First-principles data

the reaction CH2CH* → C2H2* + H* on Mo/Si-terminated tetragonal MoSi2(110) was studied in harmonic transition-state theory on RPBE//rev-vdW-DF2, where its log10 of the forward rate constant in s⁻¹ at 200 °C equals 9.6, its log10 of the forward rate constant in s⁻¹ at 300 °C equals 10.2, its log10 of the forward rate constant in s⁻¹ at 400 °C equals 10.6 and its log10 of the reverse rate constant in s⁻¹ at 300 °C, per site at unit coverages equals 6.6.
Within harmonic transition-state theory on RPBE//rev-vdW-DF2, SiI transfer from adsorbed cyclo[C(CH2CH3)(SiI)CHCHCHCH] to the Si-terminated IrSi(011) surface (axes b < a < c) to leave adsorbed EtCp is found to have a log10 of the forward rate constant in s⁻¹ at 200 °C of 3.8, a log10 of the forward rate constant in s⁻¹ at 300 °C of 5.4 and a log10 of the forward rate constant in s⁻¹ at 400 °C of 6.6.
Within harmonic transition-state theory on RPBE//rev-vdW-DF2, the reaction MoH2(cyclo[CCHCHCHCH])(Cp)* → MoH2(Cp)* + cyclo[CCHCHCHCH]* on Mo(111) is found to have a log10 of the forward rate constant in s⁻¹ at 200 °C of 7.7, a log10 of the forward rate constant in s⁻¹ at 300 °C of 8.6, a log10 of the forward rate constant in s⁻¹ at 400 °C of 9.3 and a log10 of the reverse rate constant in s⁻¹ at 300 °C, per site at unit coverages of 3.1.
AlO_ads → Al_ads + O_ads on the (0001) surface of ruthenium was studied in harmonic transition-state theory on optB88-vdW//rev-vdW-DF2 (remark: the same calculation in rev-vdW-DF2 missed its lab check on barriers), where its log10 of the forward rate constant in s⁻¹ at 200 °C equals 8.4, its log10 of the forward rate constant in s⁻¹ at 300 °C equals 9.1, its log10 of the forward rate constant in s⁻¹ at 400 °C equals 9.6 and its log10 of the reverse rate constant in s⁻¹ at 300 °C, per site at unit coverages equals 8.4.